Computed values

- B2FeInO6 [R-3, No. 148]: r2SCAN+U net spin moment 0.00 μ_B/atom